Simulation summary

Within DFT-LDA, wurtzite-structure AlN containing 12.5 at.% indium and 12.5 at.% yttrium relative to total cations (fully relaxed, one Al₃₆In₆Y₆N₄₈ SQS, uniform switching through the layered hexagonal (P6_3/mmc) structure) (remark: the same calculation in r2SCAN+rVV10 missed its lab check; real films switch at far lower fields) is found to have an ideal coercive field from the steepest point of the switching energy profile, forward of 25.9 MV/cm and an intrinsic coercive field from the maximum slope of the switching path, backward of 25.8 MV/cm. wurtzite-phase AlN in which 25% of the cations are replaced by magnesium and 25% by hafnium, with every second basal cation layer left undoped (stress-free conditions, Al₂₄Mg₁₂Hf₁₂N₄₈ computational cell, concerted polarization reversal of the whole cell via the layered hexagonal geometry) was studied in DFT (PBEsol) (remark: the same calculation in r2SCAN+rVV10 missed its lab check; real films switch at far lower fields), where its ideal coercive field from the steepest point of the switching energy profile, forward equals 7.7 MV/cm and its intrinsic coercive field from the maximum slope of the switching path, backward equals 7.8 MV/cm. Within r2SCAN+rVV10, polar Pca2₁ ZrO₂ with cation-site fractions of 6.25% Ge and 6.25% Sn (stress-free, single Zr₂₈Ge₂Sn₂O₆₄ special quasirandom structure, collective polarization reversal through the Pbcm intermediate with oxygen crossing the cation planes) (remark: this method missed its lab check; real films switch at far lower fields) is found to have an ideal coercive field from the steepest point of the switching energy profile, forward of 15.9 MV/cm and an intrinsic coercive field from the maximum slope of the switching path, backward of 16.3 MV/cm. vacancy-compensated Zn-doped Pca2₁ Hf₀.₅Zr₀.₅O₂, Zn on 3.12% of cation sites and vacancies on 1.56% of O sites ((111)-oriented film at -2% epitaxial strain, biaxial, one Zr₁₆Hf₁₅ZnO₆₃ special quasirandom structure, uniform switching in which polar layers become spacers and vice versa) was studied in r2SCAN+rVV10 (remark: this method missed its lab check; real films switch at far lower fields), where its ideal coercive field from the steepest point of the switching energy profile, forward equals 9.7 MV/cm and its intrinsic coercive field from the maximum slope of the switching path, backward equals 6.2 MV/cm. polar orthorhombic (Pca21) HfO2 with Ce on 6.25% of the cation sites ((001) film at +3% biaxial strain, one quasi-random Hf30Ce2O64 cell, uniform polarization reversal with oxygen crossing the cation planes, through Pbcm) was studied in DFT-LDA (remark: the same calculation in r2SCAN+rVV10 missed its lab check; real films switch at far lower fields), where its ideal coercive field from the steepest point of the switching energy profile, forward equals 15.3 MV/cm and its intrinsic coercive field from the maximum slope of the switching path, backward equals 15.4 MV/cm. polar Pca2₁ HfO₂ with cation-site fractions of 6.25% La and 6.25% Ta ((001) film with εxx = εyy = -2% in the film plane, one Hf₂₈La₂Ta₂O₆₄ SQS supercell, all polar units switched together via the tetragonal phase) was studied in r2SCAN meta-GGA (remark: the same calculation in r2SCAN+rVV10 missed its lab check; real films switch at far lower fields), where its ideal coercive field from the steepest point of the switching energy profile, forward equals 15.6 MV/cm and its intrinsic coercive field from the maximum slope of the switching path, backward equals 15.4 MV/cm. Within r2SCAN meta-GGA, La-substituted polar orthorhombic Hf₀.₅Zr₀.₅O₂ with La on 6.25% of cation sites, having compensating vacancies on 1.56% and uncompensated vacancies on 3.12% of its O sites (stress-free, single Hf₁₅Zr₁₅La₂O₆₁ special quasirandom structure, collective polarization reversal through the Pbcm intermediate with oxygen crossing the cation planes) (remark: the same calculation in r2SCAN+rVV10 missed its lab check; real films switch at far lower fields) is found to have an ideal coercive field from the steepest point of the switching energy profile, forward of 16.9 MV/cm and an intrinsic coercive field from the maximum slope of the switching path, backward of 15.3 MV/cm. polar orthorhombic (Pca21) ZrO₂ with N on 1.56% of the anion sites and Cl on 1.56% of the anion sites (unstressed, Zr₃₂O₆₂NCl simulation cell, uniform polarization switching through a tetragonal intermediate structure) was studied in r2SCAN+rVV10 (remark: this method missed its lab check; real films switch at far lower fields), where its ideal coercive field from the steepest point of the switching energy profile, forward equals 11.0 MV/cm and its intrinsic coercive field from the maximum slope of the switching path, backward equals 10.4 MV/cm. Within DFT (PBEsol), polar Pca2₁ ZrO₂ with cation-site fractions of 3.12% Mg and 3.12% Mo (zero stress, single Zr₃₀MgMoO₆₄ SQS, homogeneous polarization switching via the tetragonal phase) (remark: the same calculation in r2SCAN+rVV10 missed its lab check; real films switch at far lower fields) is found to have an ideal coercive field from the steepest point of the switching energy profile, forward of 8.1 MV/cm and an intrinsic coercive field from the maximum slope of the switching path, backward of 8.0 MV/cm. wurtzite-structure AlN containing 16.7 at.% magnesium and 16.7 at.% hafnium relative to total cations ((0001) thin film, in-plane biaxial strain -1%, one Al₃₂Mg₈Hf₈N₄₈ quasirandom supercell, homogeneous ferroelectric switching along the path through the planar h-BN-like configuration) was studied in r2SCAN meta-GGA (remark: the same calculation in r2SCAN+rVV10 missed its lab check; real films switch at far lower fields), where its ideal coercive field from the steepest point of the switching energy profile, forward equals 28.7 MV/cm and its intrinsic coercive field from the maximum slope of the switching path, backward equals 28.3 MV/cm. Within DFT (PBEsol), vacancy-compensated Tm-doped Pca2₁ Hf₀.₅Zr₀.₅O₂, Tm on 6.25% of cation sites and vacancies on 1.56% of O sites (stress-free cell, one SQS of composition Hf₁₅Zr₁₅Tm₂O₆₃, uniform +P to -P reversal, polar ↔ spacer layers) (remark: the same calculation in r2SCAN+rVV10 missed its lab check; real films switch at far lower fields) is found to have an ideal coercive field from the steepest point of the switching energy profile, forward of 10.2 MV/cm and an intrinsic coercive field from the maximum slope of the switching path, backward of 9.0 MV/cm. Within r2SCAN meta-GGA, polar orthorhombic (Pca21) HfO2 with Sr on 3.12% of the cation sites and Ta on 6.25% of the cation sites (stress-free, one quasi-random Hf29Ta2SrO64 cell, uniform polarization reversal with the polar and spacer layers swapping roles) (remark: the same calculation in r2SCAN+rVV10 missed its lab check; another path to the same state is lower; real films switch at far lower fields) is found to have an ideal coercive field from the steepest point of the switching energy profile, forward of 11.8 MV/cm and an intrinsic coercive field from the maximum slope of the switching path, backward of 17.3 MV/cm.